1. sulvanite Cu3VS4 (P-43m), (100) surface, ending in half a plane of Cu over 2 S: r²SCAN empty surface states below conduction bottom 0.25 eV, tensile surface stress averaged over directions 0.0 N/m
2. monoclinic gallium oxide, Al_Ga–Al_Ga pair: HSE06 net spin moment (charge 0) 0 μB
3. B1 calcium oxide, Li_Ca defect: r²SCAN with HSE06 band edges (remark: further charges may be stable) transition level above valence band (0/-1) 0.89 eV, transition level below conduction band (0/-1) 4.42 eV
4. luzonite-type Ga₃InP₄, Hᵢ defect, at the chemical potential limit most favorable to the defect: r²SCAN with HSE06 band edges formation energy with Fermi level in mid gap 2.07 eV
5. scandium vanadate (Cmcm), v_Sc defect: r²SCAN with HSE06 band edges (remark: further charges may be stable) emission width at 300 K (electron capture at charge -2) 0.76 eV
6. CrB-type AlHf, V_Hf⁰ defect, Hf-rich conditions: r²SCAN unrelaxed formation energy 3.68 eV
7. TbFeO3 (Pnma), (001) surface, ending in 2 O over O: r²SCAN+U (remark: 4f levels left out) tensile surface stress averaged over directions 2.1 N/m
8. GaInAg₂Te₄ (101) surface (I-4), Ag termination above Te and Ag, from the bulk band edges: r²SCAN+rVV10 ionization energy 5.09 eV
9. rhodium (Fm-3m), single silver impurity atom: r²SCAN (remark: it replaces Rh) heat of solution from its element 1.09 eV, heat of solution at saturation 1.09 eV, change of volume 3.1 Å³ per solute atom, strongest binding with a neighbouring vacancy 0.10 eV
10. Ru₂CuO₆ (P4₂/mnm): r²SCAN magnetic moment 0.00 μB per atom
11. ZnSc₃O (111) surface (Pm-3m), half a plane of O termination above Sc₃Zn: r²SCAN surface energy 1.56 J/m²
12. Li8TaNb7O24 (R3), O vacancy, site 9b at 0.02 0.67 0.22: HSE06 (remark: further charges may be stable) emission width at 300 K (hole capture at charge +1) 0.71 eV
13. B3 aluminum antimonide, Al_Sb defect, at the chemical potential limit most favorable to the defect: r²SCAN+rVV10 with HSE06 band edges (remark: further charges may be stable) formation energy with Fermi level in mid gap 2.07 eV
14. Bi₃TeCl₇ (P3m1): r²SCAN+rVV10 theoretical least direct gap 2.98 eV, theoretical band gap with spin-orbit coupling 1.71 eV
15. T-YTaO4 (I41/a), O vacancy, in the growth that favours it most: r²SCAN with HSE06 band edges (remark: further charges may be stable) formation energy with Fermi level at valence band top (charge +2) -5.60 eV, formation energy with Fermi level at valence band top (charge +1) -2.15 eV, formation energy with Fermi level at valence band top (charge 0) 1.88 eV
16. GaAg₂BSe₄ (I-4), V_Se defect: r²SCAN with HSE06 band edges zero phonon line (hole capture at charge -1) 1.64 eV, relaxation energy (hole capture at charge -1) 0.47 eV, mean phonon energy (hole capture at charge -1) 25 meV, classical barrier to nonradiative capture (hole capture at charge -1) 0.73 eV, emission peak if radiative (hole capture at charge -1) 1.17 eV, emission width at 300 K (hole capture at charge -1) 0.38 eV
17. Sr₄Ba₃O₇ (Immm), La_Sr defect, 4i site at (0, 0, 0.43): DD-RSH-CAM transition level above valence band (+1/0) 5.32 eV, transition level below conduction band (+1/0) 0.00 eV
18. AlCu₂Se₂S (110) surface (Cc), Cu termination above S: r²SCAN work function 5.14 eV
19. monoclinic hafnium oxide (P2₁/c), Sr_Hf–W_Hf pair: PBE0 transition level above valence band (0/-1) 3.72 eV, transition level above valence band (-1/-2) 4.38 eV, transition level above valence band (-2/-3) 5.94 eV
20. ZnHgSe₂ (I-42d), Ni_Zn defect: r²SCAN+rVV10 with HSE06 band edges emission width at 300 K (electron capture at charge +1) 0.25 eV
21. Ir₂NiBa₃O₉ (P6₃/mmc), V_Ni⁰ defect, Ni-rich conditions: r²SCAN+U unrelaxed formation energy 3.04 eV, change of net moment 0.0 μB
22. InPtTh (0001) surface (P-62m), Th₃Pt termination above Pt₂In₃ and, on the other side, Pt₂In₃ termination above Th₃Pt: r²SCAN mean surface energy 1.59 J/m², mean tensile surface stress averaged over directions 1.7 N/m
23. CaSnO3 (Pnma), Cl on O's site, site 4c at 0.46 0.25 0.6, in the growth that favours it most: r²SCAN with HSE06 band edges (remark: further charges may be stable) formation energy with Fermi level in mid gap 1.49 eV
24. MnP-type platinum silicide, single aluminum impurity atom: r²SCAN (remark: it replaces Si) heat of solution at saturation -0.13 eV, change of volume 0.0 Å³ per solute atom
25. olivine-type SnMg₂S₄, V_S defect, crystallographic site 8d, x/a = 0.17, y/b = 0.5, z/c = 0.24: DD-RSH-CAM (remark: further charges may be stable) transition level above valence band (+2/0) 1.57 eV, transition level below conduction band (+2/0) 2.31 eV
26. CoTeS (P3m1): r²SCAN+rVV10 volume 18.7 Å³ per atom
27. Mg₂TeSe (I-42d), F_Se defect, at the chemical potential limit most favorable to the defect: r²SCAN+rVV10 with HSE06 band edges formation energy with Fermi level in mid gap 1.17 eV
28. ZrO2 (P42/nmc), Pd on Zr's site: DD-RSH-CAM transition level above valence band (-2/-3) 4.20 eV, transition level below conduction band (-2/-3) 2.46 eV, transition level above valence band (-3/-4) 5.12 eV, transition level below conduction band (-3/-4) 1.54 eV
29. CdCu₂GeTe₂Se₂ (Fmm2), Li_Cd defect: r²SCAN+rVV10 with HSE06 band edges transition level above valence band (0/-1) 0.03 eV, transition level below conduction band (0/-1) 0.58 eV
30. Lu₀.₂₅Y₀.₇₅VO₃ (Pnma), random mixed crystal: HSE06 theoretical band gap 2.43 eV
31. SbAs₃Se₆ (001) surface (P2₁/m), Se termination above As, from the bulk band edges: HSE06 electron affinity 4.36 eV
32. Sr2Ti2O5 (Imma): r²SCAN nearest neighbours (Ti–O) 1.90 Å, nearest neighbours (Sr–O) 2.60 Å